Cu<sub>4</sub>Ni<sub>5</sub>Co (P4/mmm), uniaxial strain ε = -1.6% along [100] by GGA-PBEsol -> volume 10.6 Å3/atom